Computed values

HSE predicts that a Ti_i⁰ center in Ti2KF7 (Cmmm) (supercell size: 30 atoms) (remark: doubtful: the run may have ended in a false, metastable or unconverged electronic or spin state) has a near-Fermi-level density of states (DOS, window half-width ≈ 0.4 eV) of 0.109 states/eV per atom, an electron spin polarization in an energy window around E_F of 99.98 %, a net μ_spin per cell of 8 μ_B and a max. atomic spin moment m_s of 1.217 μ_B.